Hf2Ti2IrCu in P4/mmm by DFT-PBEsol => volume 16.5 Å³/atom
Li8TiSnO8 in Amm2 by LDA+U => volume 10.0 Å³/atom
ScSe3 in Cmcm by rev-vdW-DF2 => volume 21.2 Å³/atom
Mg2IrZnO6 in R3 by DFT-PBEsol => volume 10.5 Å³/atom